Within transition-state theory on rev-vdW-DF2//r2SCAN+rVV10, tricarbonyl(trimethylenemethane)ruthenium adsorbed on a full inhibitor layer of (dimethylamino)trimethylsilane (bound by SiMe3(NMe2) + H* → SiC3H9* + C2H7N; 2.8 per nm²) on amorphous SiO₂ with 4.1×10¹⁴ OH/cm² (supercell area 1.45 nm², p_gas = 10 Pa) (remark: not checked against measurements; one patch of a glass that a learned potential made; the slab has a lower form; with estimated vibrations) is found to have a log10 of the fractional coverage of physisorbed or chemisorbed intact molecules in equilibrium with the gas at 250 °C, not counting reactions of -10.1.